formula; space group; case; functional; result
Ca2NiWO6; P21/c; (010) surface, 8.3 Å film; DFT-r2SCAN; electron affinity 4.01 eV
PbSn3Te4; Cmmm; Sb substituting for Te (next to 2 Pb and 4 Sn), 1 in 16; MACE-MPA-0 (machine-learned potential); substitution energy 0.84 eV